DFT results

* tetragonal Rb₂PbSnBr₆ (P4/mmm): PET-OMat-S (machine-learned potential) volume 41.8 Å^3/atom